With r2SCAN0, we obtain for Ba4SnGeP4 [P21] (remark: doubtful: it includes the strain energy of another functional's geometry) a Ba2GeP2–Ba2SnP2 mixing energy (P21/c endmembers as reference) of 6.922 meV per atom.